With hybrid DFT (HSE06), we obtain for a Si dangling bond with three N back-bonds plus an added H atom near the interface between Si3N4 and GaN(1-100) (5.0 angstroms inside the Si3N4 (amorphous) from interface 2) (remark: one site in one model; a lower structure may be missing; a form with H as a separate proton is probably lower; not checked against measurements) a hydrogen binding energy (positive when bound, relative to the free atom) for a charge-conserving reaction at q = 0 of 3.75 eV, a binding energy relative to an isolated H atom (positive if bound) with the Fermi level at the valence band maximum of GaN of 0.16 eV and a binding energy with respect to free atomic hydrogen for a mid-gap Fermi level in GaN (positive means favourable) of 1.77 eV.
Calculations on substitutional C on an O site with added H near the amorphous SiO2/amorphous InGaZnO4 interface (1.7 angstroms inside the InGaZnO4 (amorphous) from interface 1) with DFT (r2SCAN) (remark: one site in one model; not checked against measurements) yield a hydrogen binding energy (positive when bound, relative to the free atom) for a charge-conserving reaction at q = -1 of 4.13 eV.
Calculations on an As vacancy with added H near the interface of Al2O3 on As-terminated In0.5Ga0.5As(001) (1.1 Å into the In0.5Ga0.5As from interface 1, the upper As-terminated (001) face of In0.5Ga0.5As against Al2O3) with hybrid DFT (HSE06) (remark: one site in one model; its depth differs with its charge; not checked against measurements) yield a hydrogen binding energy (positive when bound, relative to the free atom) for a charge-conserving reaction at q = 0 of 2.49 eV.
With DFT (r2SCAN), we obtain for F on N's site with added H near the interface of SiO2 on the polar faces of GaN (d = 3.2 Å into GaN, interface 1: Ga-polar GaN(0001)/SiO2) (remark: one site in one model; an unsure charge correction; its depth differs with its charge; not checked against measurements) a binding energy relative to an isolated H atom (positive if bound) with the Fermi level at the valence band maximum of GaN of 2.47 eV.
Calculations on Ge-site B complexed with H in the vicinity of the Ge(001)–GeO2 interface (d_int = 3.6 Å (in Ge, from interface #1)) with hybrid DFT (HSE06) (remark: one site in one model; not checked against measurements) yield a hydrogen binding energy (positive when bound, relative to the free atom) for a charge-conserving reaction at q = -1 of 1.52 eV, a hydrogen binding energy referenced to the free atom for a Fermi level at the germanium valence band edge (positive when bound) of 2.01 eV, a hydrogen binding energy referenced to the free atom for a Fermi level in the middle of the germanium band gap (positive when bound) of 1.68 eV and a hydrogen binding energy referenced to the free atom for a Fermi level at the germanium conduction band edge (positive when bound) of 1.55 eV.
With DFT (r2SCAN), we obtain for an O vacancy with added H near the interface of orthorhombic Hf0.5Zr0.5O2(100) on amorphous SiO2 (5.7 angstroms inside the SiO2 (amorphous) from interface 1) (remark: one site in one model; includes a wider rearrangement of the stack; the passivant doesn't stay bonded at the defect; its depth differs with its charge; not checked against measurements) a hydrogen binding energy (positive when bound, relative to the free atom) for a charge-conserving reaction at q = +2 of 0.75 eV.
Calculations on P on Si's site with added H near the interface of HfO2/SiO2 on Si(001) (3.1 Å into the Si from interface 1, the upper (001) face of Si against SiO2) with HISS (remark: one site in one model; the passivant doesn't stay bonded at the defect; not checked against measurements) yield a hydrogen binding energy referenced to the free atom for a Fermi level at the silicon valence band edge (positive when bound) of 1.19 eV, a hydrogen binding energy referenced to the free atom for a Fermi level in the middle of the silicon band gap (positive when bound) of 1.29 eV and a hydrogen binding energy referenced to the free atom for a Fermi level at the silicon conduction band edge (positive when bound) of 2.00 eV.
With DFT (r2SCAN), we obtain for a Si vacancy with added H near the interface of nitrided SiO2 on 4H-SiC(11-20) (2.2 Å deep in the 4H-SiC, measured from interface 1) (remark: one site in one model; the defect moves or rebonds away from this site; includes a wider rearrangement of the stack; not checked against measurements) an energy cost of removing the bound H as a free atom with EF at mid-gap of 4H-SiC of 3.93 eV.